Calculated properties

| formula | space group | case | functional | remark | result |
|---|---|---|---|---|---|
| InGeTe₃ | #148 | two-dimensional (2D) nanosheet, 2-layer slab | HSEsol | - | calculated smallest direct gap 1.383 eV |
| In₄AuAg | #97 | - | DFT-PBEsol | - | density 9.752 g/cm³; mean distance to the nearest neighbour 2.901 Å; mean distance from Ag to its 10 nearest neighbours 2.913 Å; mean distance from Au to its 10 nearest neighbours 2.913 Å |
| SrMg2ScAu4 | R-3m | neutral Sr vacancy, 32-atom cell, from the pure elements | hybrid DFT (HSE06) | doubtful: it includes the strain energy of another functional's geometry | defect formation energy 3.1 eV |
| Bi₂SnIn₂ | #12 | - | DFT-PBEsol | doubtful | density of states within about 0.4 eV of the Fermi level 0.457 states/eV per atom |
| VCa₆SO₇ | #216 | - | hybrid DFT (HSE06) | - | largest spin moment on one atom 1.052 μB |
| La2Au3Cu | Pmm2 | - | SG4 | - | density of states within about 0.4 eV of the Fermi level 0.693 states/eV per atom |
| TiCo4Al5 | P4/mmm | Ga substituting for Co (site 2 of 2), 1 in 16 | DFT (r2SCAN) | - | lattice constant a 2.821 Å; mean distance from the doped site to its 8 nearest neighbours 2.553 Å; change in volume per atom 1.497 % |
| Pt₄Rh | #166 | (0001) slab, 11.2 Å thin film | hybrid DFT (HSE06) | - | calculated band gap 0.0 eV |
| Cd3HgS4 | P-43m | Zn substituting for Hg, 1 in 4 | TPSS | doubtful: it includes the strain energy of another functional's geometry | substitution energy -1.3 eV |
| TiMgLi₂O₄ | #119 | (100) slab, 8.1 Å thin film | hybrid DFT (HSE06) | - | surface energy 0.6 J/m² |
| Ga₃CoTi₂ | #194 | (101̄0) slab, 4.3 Å thin film | r2SCAN+rVV10 | - | surface energy 1.8 J/m² |
| Rb2CdPb | Cmcm | - | EV93 | - | hole mass (harmonic mean over directions) 0.899 m_e |
| MnPd5Bi | P4/mmm | neutral Mn-on-Bi antisite, 28-atom cell, from the pure elements | DFT-PBEsol | - | defect formation energy 1.8 eV |
| Bi₂SbSe₃ | #164 | - | PBEsol+D3(BJ) | - | calculated gap between filled and empty levels 0.000 eV |
| Pt₆Mg₂B | #123 | neutral vacant Mg site, 36-atom simulation cell, with respect to the elemental phases | DFT-PBEsol | - | defect formation energy 3.7 eV |
| Zr3Ga5 | Cmcm | (100) surface, 8.8 Å film | HISS | doubtful: it includes the strain energy of another functional's geometry | surface energy 2.2 J/m² |
| Mo₆V | #166 | (0001) slab, 12.6 Å thin film | hybrid DFT (HSE06) | - | work function 3.9 eV |
| SbSe₂ | - | S at the Se position (3-fold site) in a sheet, 1/48 substitution | DFT (r2SCAN) | - | electron affinity 3.9 eV |
| Fe₂CaSi₂ | #139 | (101) slab, 10.8 Å thin film | DFT (r2SCAN) | - | calculated band gap 0.0 eV |
| AlAg | #123 | (100) slab, 4.3 Å thin film | hybrid DFT (HSE06) | doubtful | work function 4.2 eV |
| W₂Sc₂C₃ | #12 | (001) slab, 5.2 Å thin film | HSE12 | - | density of states within about 0.2 eV of the Fermi level 0.223 states/eV per atom |
| Au₆MgGe | #123 | As at the Ge position, 1/4 substitution | hybrid DFT (HSE06) | - | density of states within about 0.4 eV of the Fermi level 0.268 states/eV per atom |
| MgYNiCu | F-43m | (110) surface, 11.4 Å film | SevenNet-l3i5 (machine-learned potential) | - | surface energy 0.7 J/m² |
| zirconium diiodide (ZrI₂) | - | neutral vacant I site (site 2 of 2) in a sheet, 36-atom simulation cell | vdW-DF2 | - | ionization potential 4.2 eV |
| PdBaGe₂ | #166 | (112̄0) slab, 12.8 Å thin film | HSE12s | - | density of states within about 0.2 eV of the Fermi level 0.364 states/eV per atom |
| Ga₂Ba₃Ge₂ | #71 | - | DFT-PBEsol | - | lowest optical phonon at the zone centre (negative if imaginary) 49.60 cm⁻¹ |
| Ag3Te | P63/mmc | (0001) surface, 7.1 Å film | DFT-PBEsol | - | work function 4.5 eV |
| TiHf₂N₂ | #12 | C at the N position (next to 5 Hf and 1 Ti), 1/12 substitution | DFT (r2SCAN) | - | density of states within about 0.4 eV of the Fermi level 0.411 states/eV per atom |
| ordered Sr₀.₅Ca₂.₅Mg₂ | #123 | (110) slab, 8.4 Å thin film | DFT (r2SCAN) | - | surface energy 0.6 J/m² |
| Zn₂CaRb₂Se₄ | #12 | neutral vacant Ca site, 36-atom simulation cell | DFT-PBEsol | - | net spin moment of the cell 1.973 μB; largest spin moment on one atom 0.218 μB |
| CrNb₃ | #225 | - | r2SCAN+SOC | - | volume 16 Å³ per atom |
| Hf2Ti2Al3 | Cmmm | - | MACE-MPA-0 (machine-learned potential) | - | volume 18 Å³ per atom |